DFT results

1. Al (Fm-3m), N-S pair, with N interstitial and S substituting off-center for Al,, pair at 4.54 Å in a cell of 108 lattice sites, no bridging host atoms, 4 Al in the first shell of N, 3 in that of S: DFT (r2SCAN) relaxation volume difference ΔΩ_rel (pair minus sum of isolated defects) -0.1 Å3, maximum host-atom displacement 0.13 angstrom, partial charge on nitrogen from Bader analysis -2.47 e, shortest nitrogen-aluminum distance 1.84 angstrom, partial charge on sulfur from Bader analysis -1.78 e, shortest sulfur-aluminum distance 2.40 angstrom
2. Ru (P6_3/mmc), interstitial C paired with Ti substituting for Ru, cell with 96 lattice sites, defect–defect distance 4.52 Å, 1 bridging host atom, C 6-fold coordinated to Ru: DFT (r2SCAN) relaxation volume difference ΔΩ_rel (pair minus sum of isolated defects) -0.2 Å3, maximum host-atom displacement 0.12 angstrom, partial charge on titanium from Bader analysis 1.42 e, shortest titanium-ruthenium distance 2.59 angstrom, Ti off-site displacement 0.04 angstrom, partial charge on carbon from Bader analysis -0.83 e
3. Cu (Fm-3m), In-Pt pair (In on Cu's site and Pt on Cu's site), 108-site supercell, 2.66 Å apart, on lattice sites 2.53 Å apart, sharing 4 host neighbours: DFT (r2SCAN) relaxation volume difference ΔΩ_rel (pair minus sum of isolated defects) 0.2 Å3, maximum host-atom displacement 0.11 angstrom, partial charge on indium from Bader analysis 0.52 e, shortest indium-copper distance 2.57 angstrom, In off-site displacement 0.06 angstrom, partial charge on platinum from Bader analysis -0.79 e
4. Ag (Fm-3m), In-Pt complex formed by replacing two Ag atoms with one In and one Pt, 108-site supercell, pair separation 4.14 Å, lattice-site separation 4.11 Å, 4 common host neighbors: DFT (r2SCAN) relaxation volume difference ΔΩ_rel (pair minus sum of isolated defects) 0.5 Å3, maximum host-atom displacement 0.04 angstrom, partial charge on indium from Bader analysis 0.48 e, shortest indium-silver distance 2.92 angstrom, In off-site displacement 0.01 angstrom, partial charge on platinum from Bader analysis -0.52 e